DFT results

| crystal | symmetry | case | functional | calculated VBM–CBM gap [eV] | expt. |
|---|---|---|---|---|---|
| Mo₂C (dimolybdenum carbide) | P3̄1m | (101̄0) facet, 13.5 Å thick | HSE06 | 0.0 | bulk MoC0.5 (alloy, β, hexagonal, P63/mmc): band gap = 0 eV (a metal, no gap) |
| YVGe | P4/nmm | (100) facet, 3.9 Å thick | r2SCAN | 0.0 | - |
| Sn₃Ge₂Si | I4̄m2 | (100) facet, hydrogen-terminated film, 8.6 Å thick | PBEsol+D3 | 0.8 | - |
| HfTiMoCo | F4̄3m | - | HSEsol | 0.0 | - |